Crystal	Space group	System	Theory	Remark	Result
tetragonal AgCuIn2Te4	I-42m	zinc replacing silver, 1/4 substitution	r²SCAN+SOC	doubtful: it includes the strain energy of another functional's geometry	substitution energy 0.11 eV
trigonal In5GaP2As4	P3m1	neutral indium-on-phosphorus antisite (next to 4 In), cell size N_atoms = 36	HSE06 hybrid DFT	doubtful: the moment doesn't fit the electron count, so bands are partly filled on this k-mesh	calculated E_gap (HOMO-LUMO) 0.000 eV; total magnetization of the cell 1 μB; maximum spin magnetic moment on a single atom 0.118 μB